Simulation summary

r2SCAN run on layered hexagonal (held flat) AlN with Sr on 12.5% of the cation sites and Sn on 12.5% of the cation sites, stress-free, one quasi-random Al36Sr6Sn6N48 cell (remark: not checked against measurements) finished: lattice constant a = 3.509 Å, lattice constant c = 4.323 Å